| crystal | space group | system | method | remark | result | observed |
|---|---|---|---|---|---|---|
| NbSn₃S₇Se | P3m1, #156 | In_Sn (site 3 of 3), 1 in 9 | r2SCAN+SOC | doubtful: it includes the strain energy of another functional's geometry | substitution energy E_sub 0.54 eV | - |
| TiSe (110) | Pnma, #62 | 7.5 Å film | r2SCAN+SOC | doubtful: it includes the strain energy of another functional's geometry | E_surf 1.18 J/m^2 | - |
| PdAu₁₂Ag₃ | P4/mmm, #123 | neutral V_Ag (site 1 of 2), 32-atom cell | GGA-PBEsol | - | electronic density of states near the Fermi level (within about 0.4 eV) 0.322 states/eV per atom | - |
| V₂WFe | Fm3̄m, #225 | Ti_V, 1 in 16 | r2SCAN meta-GGA | - | lattice constant a 5.936 Å; average bond length at the dopant site (8 nearest neighbors) 2.598 Å; ΔV/V (per-atom volumes) 0.587 % | - |
| Mg₆In₂Ga | P6̄2m, #189 | neutral Gaᵢ, 27-atom cell | r2SCAN meta-GGA | - | maximum atomic displacement in the host lattice 0.600 Å | - |
| Mg2GeO4 | Fd-3m | Cu substituting for Ge, 1 in 8 | HSE06 hybrid DFT | - | calculated largest energy gap near the Fermi level 3.213 eV; calculated E_LUMO − E_HOMO 1.883 eV; net spin magnetisation per cell 3 μB; maximum local spin moment 1.146 μB | Mg2GeO4 (spinel, Fd-3m): optical gap 5.1 eV (film, spectroscopic ellipsometry) |
| Ni4Ag5 | I4/mmm | - | HSE06 hybrid DFT | doubtful: it includes the strain energy of another functional's geometry | formation energy per atom 0.19 eV per atom | - |
| hexagonal GaTe | - | S_Te, 1 in 16 | PBEsol+D3(BJ) | doubtful: it includes the strain energy of another functional's geometry | substitution energy E_sub -0.67 eV | - |